DFT results

LAK + Landauer transport run on NiAl(110)/C/NiAl(110) sandwich (CsCl-type NiAl, 6.9 C atoms per nm²), from bottom to top, no twist between close-packed directions (remark: the same calculation in r2SCAN missed its lab check on sharp joins of pure metals; an idealized interface; a lower structure may exist) finished: Sharvin-corrected specific resistance = 0.743 fΩ m², electron reflection coefficient R (mean) = 43.2 %, area-normalised Landauer conductance, G/A = 0.5815 ×10¹⁵ S/m²
r2SCAN + Landauer transport run on Σ27 (552)[1-10] symmetric tilt grain boundary in fcc Rh (remark: this method missed its lab check) finished: Sharvin-corrected specific resistance = 0.437 fΩ m², electron reflection coefficient R (mean) = 49.8 %, area-normalised Landauer conductance, G/A = 1.140 ×10¹⁵ S/m²
LAK + Landauer transport run on the L12 Al3Sc(111) / 8.1 S atoms per nm² / L12 Al3Sc(111) junction, listed from the bottom up, close-packed rows parallel, the two leads aligned (remark: the same calculation in r2SCAN missed its lab check on sharp joins of pure metals; an idealized interface) finished: Sharvin-corrected specific resistance = 2.43 fΩ m², electron reflection coefficient R (mean) = 56.8 %, area-normalised Landauer conductance, G/A = 0.2333 ×10¹⁵ S/m²
PBEsol + Landauer transport run on fcc Ir(111)/bcc Ta(110)/fcc Ir(111) sandwich with 7 atomic layers of Ta, stack listed bottom to top, 6:5:6 surface unit cells, maximum strain 0.9%, twist between close-packed rows of successive crystals 19° then 19°, leads twinned (remark: the same calculation in r2SCAN missed its lab check on sharp joins of pure metals; an idealized interface) finished: Sharvin-corrected specific resistance = 1.39 fΩ m², electron reflection coefficient R (mean) = 72.7 %, area-normalised Landauer conductance, G/A = 0.5232 ×10¹⁵ S/m²
r2SCAN + Landauer transport run on Σ25 (430)[001] symmetric tilt grain boundary in bcc Mo (remark: this method missed its lab check) finished: Sharvin-corrected specific resistance = 0.568 fΩ m², electron reflection coefficient R (mean) = 40.1 %, area-normalised Landauer conductance, G/A = 0.7061 ×10¹⁵ S/m²
PBEsol + Landauer transport run on asymmetric 52.2° grain boundary (3 -4 0)/(2 -11 10) (Σ75) in CsCl-type RhAl (remark: the same calculation in r2SCAN missed its lab check on pure metals' clean boundaries) finished: Sharvin-corrected specific resistance = 5.24 fΩ m², average reflection probability R for electrons incident from the (3 -4 0) grain = 69.2 %, average reflection probability R for electrons incident from the (2 -11 10) grain = 69.1 %, area-normalised Landauer conductance, G/A = 0.1320 ×10¹⁵ S/m²
PBEsol + Landauer transport run on Σ5 (310)[001] symmetric tilt grain boundary in C11b WSi2 (remark: the same calculation in r2SCAN missed its lab check on pure metals' clean boundaries; sensitive to the cell, as the crystal has few channels; may not be converged) finished: Sharvin-corrected specific resistance = 8.78 fΩ m², electron reflection coefficient R (mean) = 54.7 %, area-normalised Landauer conductance, G/A = 0.06228 ×10¹⁵ S/m²
PBEsol + Landauer transport run on the Σ33 (225)[1-10] symmetric tilt grain boundary in CsCl-type IrAl (remark: the same calculation in r2SCAN missed its lab check on pure metals' clean boundaries; may not be converged) finished: Sharvin-corrected specific resistance = 8.66 fΩ m², electron reflection coefficient R (mean) = 74.0 %, area-normalised Landauer conductance, G/A = 0.08547 ×10¹⁵ S/m²
r2SCAN + Landauer transport run on the Σ7 (0001) twist grain boundary in hcp Zr (remark: this method missed its lab check; may include another fault beside the boundary) finished: Sharvin-corrected specific resistance = 2.28 fΩ m², electron reflection coefficient R (mean) = 57.8 %, area-normalised Landauer conductance, G/A = 0.2533 ×10¹⁵ S/m²
PBEsol + Landauer transport run on hcp-Ru/rock-salt-TaN/hcp-Ru stack with (0001) electrodes and an 7-atomic-layer, N-terminated TaN(111) barrier, lowest layer named first, shared in-plane supercell holding 4:3:4 surface cells, peak strain 0.3%, angle between close-packed rows across the lower interface 30°, across the upper 30° (remark: the same calculation in r2SCAN missed its lab check on sharp joins of pure metals; an idealized interface) finished: Sharvin-corrected specific resistance = 3.24 fΩ m², electron reflection coefficient R (mean) = 84.3 %, area-normalised Landauer conductance, G/A = 0.2601 ×10¹⁵ S/m²
LAK + Landauer transport run on antiphase boundary on (1 0 0) with displacement vector 1/3[0 0 1] in C11b MoSi2 (remark: the same calculation in r2SCAN missed its lab check on pure metals' clean boundaries; sensitive to the cell, as the crystal has few channels) finished: Sharvin-corrected specific resistance = 10.9 fΩ m², electron reflection coefficient R (mean) = 52.2 %, area-normalised Landauer conductance, G/A = 0.04769 ×10¹⁵ S/m²
LAK + Landauer transport run on the bcc Mo(110) / MnP-type NiSi(010) junction, listed from the bottom up, matched at 12:3 surface cells, strained by up to 1%, each crystal's close-packed rows turned from the last one's by 22° (remark: the same calculation in r2SCAN missed its lab check on sharp joins of pure metals; an idealized interface) finished: Sharvin-corrected specific resistance = 2.04 fΩ m², average reflection probability R for electrons incident from the lower Mo side = 73.3 %, mean reflection probability, electrons incident from upper NiSi = 46.4 %, area-normalised Landauer conductance, G/A = 0.2935 ×10¹⁵ S/m²
PBEsol + Landauer transport run on hcp Ru asymmetric GB, 86°, (8 -9 1 5)/(4 -3 -1 -15) (remark: the same calculation in r2SCAN missed its lab check) finished: Sharvin-corrected specific resistance = 0.816 fΩ m², average reflection probability R for electrons incident from the (8 -9 1 5) grain = 54.2 %, average reflection probability R for electrons incident from the (4 -3 -1 -15) grain = 60.1 %, area-normalised Landauer conductance, G/A = 0.7002 ×10¹⁵ S/m²
r2SCAN + Landauer transport run on fcc Cu(111)/hcp Ru(0001) junction with 6.8 × 10¹⁴ N atoms/cm² at the interface, written bottom/top, 13:12 surface unit cells matched, mismatch strain up to 1.4%, each crystal twisted by 16° from the previous one (close-packed rows) (remark: this method missed its lab check on sharp joins of pure metals; an idealized interface) finished: Sharvin-corrected specific resistance = 1.13 fΩ m², average reflection probability R for electrons incident from the lower Cu side = 51.9 %, mean electron reflectivity seen from the upper Ru = 69.2 %, area-normalised Landauer conductance, G/A = 0.5337 ×10¹⁵ S/m²
LAK + Landauer transport run on fcc-Cu(111)/rs-TiN(001)/fcc-Cu(111) with a 2-atomic-layer TiN film, bottom/middle/top, surface cell ratio 5:3:5, ε_max = 2.3%, in-plane rotation of close-packed rows between adjacent crystals 14° (lower interface), 14° (upper interface), leads co-oriented (remark: the same calculation in r2SCAN missed its lab check on sharp joins of pure metals; an idealized interface) finished: Sharvin-corrected specific resistance = 1.28 fΩ m², electron reflection coefficient R (mean) = 58.9 %, area-normalised Landauer conductance, G/A = 0.4591 ×10¹⁵ S/m²
LAK + Landauer transport run on fcc Rh(111) / 4 atomic planes of fcc Ir(111) / fcc Rh(111) junction, bottom layer first, strain ≤ 0.8%, close-packed directions parallel, both leads aligned (remark: the same calculation in r2SCAN missed its lab check on sharp joins of pure metals; an idealized interface; a lower structure may exist) finished: Sharvin-corrected specific resistance = 0.107 fΩ m², electron reflection coefficient R (mean) = 19.2 %, area-normalised Landauer conductance, G/A = 1.799 ×10¹⁵ S/m²
r2SCAN + Landauer transport run on face-centred cubic Cu(111) / F / face-centred cubic Cu(111) stack with F at 3 × 10¹⁴ cm⁻², sequence from the lowest layer up, close-packed rows parallel, top and bottom leads aligned (remark: this method missed its lab check on sharp joins of pure metals; an idealized interface) finished: Sharvin-corrected specific resistance = 0.250 fΩ m², electron reflection coefficient R (mean) = 21.8 %, area-normalised Landauer conductance, G/A = 0.8721 ×10¹⁵ S/m²
r2SCAN + Landauer transport run on Σ37 (743)[-111] symmetric tilt grain boundary in CsCl-type RuAl (remark: this method missed its lab check on pure metals' clean boundaries; may depend on the cell's size; may not be converged) finished: Sharvin-corrected specific resistance = 0.771 fΩ m², electron reflection coefficient R (mean) = 51.3 %, area-normalised Landauer conductance, G/A = 0.6656 ×10¹⁵ S/m²
PBEsol + spin-orbit coupling + Landauer transport run on PtSi(010)/Cl/PtSi(010) sandwich (MnP-type PtSi, 7.5 Cl atoms per nm²), from bottom to top, no twist between close-packed directions (remark: the same calculation in r2SCAN missed its lab check on sharp joins of pure metals; an idealized interface; a lower structure may exist) finished: Sharvin-corrected specific resistance = 11.1 fΩ m², electron reflection coefficient R (mean) = 81.8 %, area-normalised Landauer conductance, G/A = 0.07355 ×10¹⁵ S/m²
r2SCAN + Landauer transport run on the bcc Mo(110) / about 5 Å of melt-quenched TaN / bcc Mo(110) junction, mean of 3 small samples, listed from the bottom up, close-packed rows parallel (remark: this method missed its lab check on sharp joins of pure metals; a learned potential made the glass; the film has reacted with the leads) finished: Sharvin-corrected specific resistance = 2.46 fΩ m²
PBEsol + spin-orbit coupling + Landauer transport run on hcp Ru(0001) / C49 HfSi2(001) junction, written bottom/top, 17:4 surface unit cells matched, mismatch strain up to 1.8%, each crystal twisted by 11° from the previous one (close-packed rows) (remark: the same calculation in r2SCAN missed its lab check on sharp joins of pure metals; an idealized interface; may not be converged) finished: Sharvin-corrected specific resistance = 3.42 fΩ m², average reflection probability R for electrons incident from the lower Ru side = 87.8 %, mean reflection probability, electrons incident from upper HfSi2 = 51.4 %, area-normalised Landauer conductance, G/A = 0.2031 ×10¹⁵ S/m²
LAK + Landauer transport run on (213) twin boundary in θ-CuAl2 (remark: the same calculation in r2SCAN missed its lab check on pure metals' clean boundaries; may include another fault beside the boundary) finished: Sharvin-corrected specific resistance = 0.681 fΩ m², electron reflection coefficient R (mean) = 39.9 %, area-normalised Landauer conductance, G/A = 0.5852 ×10¹⁵ S/m²
PBEsol + Landauer transport run on Rh2Si-terminated MnP-type RhSi(101) / 7 atomic planes of Ta-terminated rock-salt TaN(111) / Rh2Si-terminated MnP-type RhSi(101) junction, bottom/middle/top, surface cell ratio 4:12:4, ε_max = 3.1%, in-plane rotation of close-packed rows between adjacent crystals 11° (lower interface), 11° (upper interface), leads co-oriented (remark: the same calculation in r2SCAN missed its lab check on sharp joins of pure metals; an idealized interface; a layer is distorted or partly rebuilt; sensitive to the cell, as the crystal has few channels) finished: Sharvin-corrected specific resistance = 18.9 fΩ m², electron reflection coefficient R (mean) = 78.1 %, area-normalised Landauer conductance, G/A = 0.04135 ×10¹⁵ S/m²
PBEsol + Landauer transport run on bcc Mo(110) / P-3m1 Pt2Al3(11-20) junction, written bottom/top, 11:2 surface unit cells matched, mismatch strain up to 0.6%, each crystal twisted by 9° from the previous one (close-packed rows) (remark: the same calculation in r2SCAN missed its lab check on sharp joins of pure metals; an idealized interface) finished: Sharvin-corrected specific resistance = 2.30 fΩ m², average reflection probability R for electrons incident from the lower Mo side = 77.8 %, mean reflection probability, electrons incident from upper Pt2Al3 = 44.5 %, area-normalised Landauer conductance, G/A = 0.2657 ×10¹⁵ S/m²